Crystal & Space group & Theory & Remark & Result \\
\hline
Mg$_{3}$Hg$_{2}$Se$_{5}$ & I-4m2 & HLE17 & - & hole mass (harmonic mean over directions) 0.547 m_e \\
BiNbO4 & I41/a & r2SCAN+rVV10 & - & hole mass (harmonic mean over directions) 1.234 m_e \\
PbB$_{2}$ZrO$_{6}$ & R-3 & PBEsol & - & hole mass (harmonic mean over directions) 1.842 m_e; shear modulus (Hill average) 45.34 GPa; Young's modulus (Hill average) 119.8 GPa; elastic constant C11 243.2 GPa; elastic constant C12 89.74 GPa; elastic constant C13 82.15 GPa \\
AlAsO4 & P2/c & r2SCAN+D3(BJ)-ATM & - & hole mass (harmonic mean over directions) 1.728 m_e \\
MgBe$_{4}$S$_{2}$Se$_{3}$ & Imm2 & TASK & doubtful & hole mass (harmonic mean over directions) 0.776 m_e \\
GaAl$_{4}$N$_{5}$ & I-4 & PBEsol & - & hole mass (harmonic mean over directions) 0.613 m_e; shear modulus (Hill average) 115.7 GPa; Young's modulus (Hill average) 290.6 GPa; elastic constant C11 321.9 GPa; elastic constant C12 116.4 GPa; elastic constant C13 155.3 GPa \\
Ba2PbSrO4 & P4/mmm & HSE03 & - & hole mass (harmonic mean over directions) 0.214 m_e \\
Al$_{4}$P$_{3}$As & Amm2 & optB86b-vdW & - & hole mass (harmonic mean over directions) 0.326 m_e \\
Y$_{2}$Na$_{2}$S$_{2}$TeSe & Amm2 & r2SCAN+D3(BJ) & - & hole mass (harmonic mean over directions) 0.386 m_e; highest zone-centre vibration of the computed cell 309.5 cm⁻¹; energy of mixing from YNaSSe and YNaSTe in the Cmmm structure 2.751 meV/atom \\
InGaAlSb$_{3}$ & P3m1 & mBJ & - & hole mass (harmonic mean over directions) 0.127 m_e \\
Ba$_{5}$Sb$_{3}$P & Cmc2$_{1}$ & r2SCAN+rVV10 & - & hole mass (harmonic mean over directions) 0.541 m_e; energy of mixing from Ba5P4 and Ba5Sb4 in the Cmce structure 39.79 meV/atom \\
lutetium pyrogermanate & C2/m & PBEsol & doubtful & hole mass (harmonic mean over directions) 2.652 m_e \\